Calculations on BaCuFeCmO<sub>5</sub> [P4mm, No. 99] with r²SCAN+U yield a zz component of the Ba electric-field-gradient tensor in its principal axis system of 8.49 ×10²¹ V/m², a Ba quadrupolar asymmetry parameter η<sub>Q</sub> of 0.03, a modulus of the barium nuclear quadrupole coupling e²Qq/h of 48.4 MHz, a highest ν<sub>NQR</sub>(Ba) of 24.2 MHz, a zz component of the Cu electric-field-gradient tensor in its principal axis system of -11.3 ×10²¹ V/m² and a Cu quadrupolar asymmetry parameter η<sub>Q</sub> of 0.00.
Calculations on Cu<sub>2</sub>HfS<sub>3</sub> [C2/m, No. 12] with r2SCAN yield an average volume per atom of 19 A^3/atom.